DFT results

Formula & Space group & Case & Theory & Result \\
\hline
Hf3VAl2C2 & P3m1 & (11-20) surface, 6.3 Å film & PBEsol & γ$_{surf}$ 2.44 J/m^2 \\
Mg3Y3Ir2Zn & P31m & La substituting for Y, 1 in 9 & PBEsol & density of states N(E) averaged over approximately E$_{F}$ ± 0.4 eV 0.635 states/eV per atom \\